Computed values

Crystal & Case & Theory & Remark & Result \\
\hline
one Br atom on free-standing graphene with a V2 defect & where the atom lands & RPBE-D3(0) on r2SCAN+rVV10 geometries & the spin state depends on the k-mesh & net spin moment 0.00 μB \\
Ga dangling bond (backed by three N) with added SH near the interface of Al2O3 on Al0.25Ga0.75N(0001) & 0.8 Å from the Al₂O₃/Ga-face Al₀.₂₅Ga₀.₇₅N(0001) interface (interface 1), on the Al₀.₂₅Ga₀.₇₅N side & HSE06 hybrid DFT & one site in one model; the passivant also bonds to other atoms; its depth differs with its charge & net spin moment (charge state +2) 0.00 μB \\
V_Ga near the interface of Si₃N₄ on polar Al₀.₂₅Ga₀.₇₅N surfaces & 3.9 Å into Al₀.₂₅Ga₀.₇₅N from interface 2, N-face Al₀.₂₅Ga₀.₇₅N (0001̄) / Si₃N₄, 4-fold N coordination & HSE06 hybrid DFT & one site in one model; the defect moves or rebonds away from this site & net spin moment (charge state -3) 0.00 μB; shortest distance across the vacancy, N-N (charge state -3) 3.01 Å \\
free-standing 1T-HfS₂ monolayer with an B interstitial inside the layer & - & HSE06 hybrid DFT & such sites, shapes and spins missed their lab check & net spin moment (charge +2) 1 μB; distance from the B atom to its nearest neighbour, S (charge +2) 1.85 Å; Bader charge of the B atom (charge +2) 1.11 e; net spin moment (charge +1) 0.0 μB; distance from the B atom to its nearest neighbour, S (charge +1) 1.89 Å; Bader charge of the B atom (charge +1) 0.68 e \\
silicon vacancy close to the Si(001)/Si₂N₂O interface & Si side of interface 1, 3.5 Å in, site bound to 4 Si & HSE06 hybrid DFT & one site in one model; a broken-symmetry spin state & net spin moment (charge state -1) 1 μB; shortest distance across the vacancy, Si-Si (charge state -1) 3.49 Å; largest Hirshfeld spin of one atom, on Si (charge state -1) -0.52 μB \\
interstitial Ag near the a-HfO₂/a-InGaZn₄O₇ interface & 3.7 Å from interface 2 on the a-InGaZn₄O₇ side, q = +5: 4 O neighbours, q = +1: 3 O + 3 Zn neighbours & HSE06 hybrid DFT & one site in one model & net spin moment (charge state +1) 0.00 μB; length of the Ag atom's shortest bond, to O (charge state +1) 2.272 Å; intrinsic atomic orbital (IAO) charge of the Ag atom (charge state +1) 0.64 e \\
one Kr atom on free-standing monolayer 1H-MoS2 with a hole of one ring (three Mo and three S columns) & bound by physisorption & rev-vdW-DF2 on r2SCAN+rVV10 geometries & - & net spin moment 0.00 μB \\
an O vacancy with added 2 H near the interface of Al2O3 on cation-terminated In0.5Ga0.5As(001) & 0.1 Å into the In0.5Ga0.5As from interface 1, the upper cation-terminated (001) face of In0.5Ga0.5As against Al2O3 & HSE06 hybrid DFT & one site in one model & net spin moment (charge state +2) 0.00 μB \\
Sb on Se's site in free-standing monolayer 1T-SnSe2 & - & HSE06 hybrid DFT & such sites, shapes and spins missed their lab check & net spin moment (charge +2) 1 μB; distance from the Sb atom to its nearest neighbour, Se (charge +2) 2.55 Å; height of the Sb atom above the sheet's outer atomic plane (charge +2) 0.88 Å; Bader charge of the Sb atom (charge +2) 0.69 e; net spin moment (charge +1) 0.0 μB; distance from the Sb atom to its nearest neighbour, Se (charge +1) 2.59 Å \\
free-standing 1T-ZrSe₂ ML with CH in place of one Se atom & - & HSE06 hybrid DFT & a carrier spreads over the cell; such sites, shapes and spins missed their lab check & net spin moment (charge 0) 1 μB \\
N substituting for O near the a-SiO₂/a-InGaZnO₄ interface & 6.5 Å from interface 1 in a-InGaZnO₄, coordinated by 1 Ga, 1 In and 1 Zn & HSE06 hybrid DFT & one site in one model & net spin moment (charge state 0) 1 μB; length of the N atom's shortest bond, to Ga (charge state 0) 1.899 Å; intrinsic atomic orbital (IAO) charge of the N atom (charge state 0) -0.83 e; largest Hirshfeld spin of one atom, on N (charge state 0) 0.79 μB \\
V_O near the interfaces of an Al₂O₃/SiO₂ bilayer on Si(001) & 0.9 Å from the lower Si(001) interface (interface 4) into the amorphous SiO₂, bonded to 2 Si atoms & HSE06 hybrid DFT & one site in one model & net spin moment (charge state 0) 0.00 μB; shortest distance across the vacancy, Si-Si (charge state 0) 2.46 Å \\
interstitial O near the a-ZrO₂/a-Al₂O₃ interface & z = 5.3 Å into a-ZrO₂ (z = 0 at interface 1), nearest bonded atoms 3 Zr at q = +2 and 3 Zr at q = -2 & HSE06 hybrid DFT & one site in one model; the defect moves or rebonds away from this site; its depth differs with its charge & net spin moment (charge state +2) 2 μB; length of the O atom's shortest bond, to Zr (charge state +2) 2.070 Å; intrinsic atomic orbital (IAO) charge of the O atom (charge state +2) -0.76 e; largest Hirshfeld spin of one atom, on O (charge state +2) 1.01 μB \\
C on O's site with added F near the interface of amorphous Al2O3 on amorphous InGaZnO4 & 2.8 Å into the amorphous InGaZnO4 from interface 1 & HSE06 hybrid DFT & one site in one model & net spin moment (charge state +5) 0.00 μB \\
one Br atom on free-standing monolayer 1H-WS₂ with a double S vacancy spanning both faces at minimum separation & where the atom lands & RPBE-D3(0) on r2SCAN+rVV10 geometries & - & net spin moment 1 μB \\
a Ge vacancy with added H near the interface of pseudomorphic Si0.5Ge0.5 on Si(001) & 3.5 Å into the Si0.5Ge0.5 from interface 1 & HSE06 hybrid DFT & one site in one model & net spin moment (charge state 0) 1 μB; length of the H atom's shortest bond, to Si (charge state 0) 1.490 Å; intrinsic atomic orbital (IAO) charge of the H atom (charge state 0) -0.08 e; largest Hirshfeld spin of one atom, on Si (charge state 0) 0.45 μB \\
V_Ga near the interface of SiO₂ on polar Al₀.₂₅Ga₀.₇₅N surfaces & 3.9 Å into Al₀.₂₅Ga₀.₇₅N from interface 2, N-face Al₀.₂₅Ga₀.₇₅N (0001̄) / SiO₂, 4-fold N coordination & HSE06 hybrid DFT & one site in one model; a broken-symmetry spin state & net spin moment (charge state +1) 0.00 μB; shortest distance across the vacancy, N-N (charge state +1) 3.47 Å; largest Hirshfeld spin of one atom, on N (charge state +1) -0.77 μB \\
an O vacancy with added 2 H near the interface of amorphous La2O3 on amorphous SiO2 & 1.8 Å into the amorphous La2O3 from interface 1 & HSE06 hybrid DFT & one site in one model; the passivant doesn't stay bonded at the defect; the defect moves or rebonds away from this site; its depth differs with its charge & net spin moment (charge state +4) 0.00 μB \\
V_C near the interface in SiO₂/4H-SiC model 3, with SiO₂ on both polar faces & in 4H-SiC at a depth of 6.4 Å from its Si-face (0001) interface with SiO₂ (no. 1), 4 Si in the site's first shell & HSE06 hybrid DFT & one site in one model & net spin moment (charge state -1) 1 μB; shortest distance across the vacancy, Si-Si (charge state -1) 2.52 Å; largest Hirshfeld spin of one atom, on Si (charge state -1) 0.21 μB \\
an adatom of Zn on free-standing monolayer 2H-MoS2 & - & HSE06 hybrid DFT & such sites, shapes and spins missed their lab check & net spin moment (charge +1) 1 μB; distance from the Zn atom to its nearest neighbour, S (charge +1) 2.55 Å; height of the Zn atom above the sheet's outer atomic plane (charge +1) 1.78 Å; Bader charge of the Zn atom (charge +1) 0.67 e; net spin moment (charge 0) 0.0 μB; distance from the Zn atom to its nearest neighbour, S (charge 0) 3.91 Å \\
an O vacancy with added NH near the interface of amorphous HfO2 on amorphous SiO2 & 1.2 Å into the amorphous HfO2 from interface 1 & HSE06 hybrid DFT & one site in one model; the passivant doesn't stay bonded at the defect & net spin moment (charge state +2) 0.00 μB \\
an O dangling bond (backed by two Al) with Cl in place of the O near the interface of amorphous Al2O3 on monolayer WSe2 & 1.3 Å into the amorphous Al2O3 from interface 1 & HSE06+D3(BJ) & one site in one model & net spin moment (charge state 0) 0.00 μB; length of the Cl atom's shortest bond, to Al (charge state 0) 2.258 Å; intrinsic atomic orbital (IAO) charge of the Cl atom (charge state 0) -0.22 e \\
interstitial O near the a-Al₂O₃/a-InGaZn₄O₇ interface & z = 4.4 Å into a-Al₂O₃ (z = 0 at interface 1), nearest bonded atoms 3 Al at q = +2 and 4 Al at q = -2 & HSE06 hybrid DFT & one site in one model; the defect moves or rebonds away from this site; its depth differs with its charge & net spin moment (charge state +1) 1 μB; length of the O atom's shortest bond, to Al (charge state +1) 1.789 Å; intrinsic atomic orbital (IAO) charge of the O atom (charge state +1) -0.91 e; largest Hirshfeld spin of one atom, on O (charge state +1) 0.53 μB \\
single indium vacancy near the interface of fully strained In₀.₅Ga₀.₅As on (001)-oriented InP & depth 3.7 Å in InP from interface 1, 4 P nearest neighbours & HSE06 hybrid DFT & one site in one model & net spin moment (charge state -2) 1 μB; shortest distance across the vacancy, P-P (charge state -2) 3.66 Å; largest Hirshfeld spin of one atom, on P (charge state -2) 0.64 μB \\